Crystal  Symmetry  Case  expt.  Theory  Remark  Result
cubic LiRuSc$_2$  Fm$\bar{3}$m  -  -  DFT (LDA)  -  electronic density of states near the Fermi level (within about 0.2 eV) 0.681 states/eV per atom; ⟨v$_F$⟩ 4.033 10⁵ m/s
wurtzite AlSb  -  -  AlSb (F-43m): smallest direct gap 2.21 eV (298 K)  DFT-HSE06  -  calculated minimum direct band gap 1.759 eV
tetragonal Ge$_2$HfSnO$_6$  P4/mmm  -  -  MACE-MPA-0 (machine-learned potential)  without LO-TO splitting  highest Γ-point phonon frequency 805 cm⁻¹
Al8P3As5  R3m  +1% biaxial strain in the (0001) plane  -  PET-OMAD-S (machine-learned potential)  -  volume per atom 22.3 Å3/atom
tungstenite (WS$_2$)  P6$_3$/mmc  uniaxial ε_[11$\bar{2}$0] = -2.25%, ε$_⊥$ = 0  -  rVV10  -  lowest ω$_{opt}$(Γ) (< 0 if imaginary) 26.07 cm⁻¹
Cd3SeTe2  P63mc  -  -  DFT-PBEsol  -  volumetric mass density 5.832 g/cm^3; average nearest-neighbour interatomic distance 2.715 Å; lattice parameter a 4.480 Å; c-axis lattice parameter 22.00 Å
rhombohedral Li$_2$Cu  R3m  -  -  PET-OMAD-S (machine-learned potential)  -  single-crystal elastic constant C11 59.27 GPa; single-crystal elastic constant C12 43.23 GPa; single-crystal elastic constant C13 11.94 GPa; single-crystal elastic constant C33 78.77 GPa; single-crystal elastic constant C44 -1.35 GPa
AlSe  -  isolated sheet, fixed GaSe cell  -  DFT-r2SCAN  -  hole effective mass (harmonic mean over directions) 2.683 m_0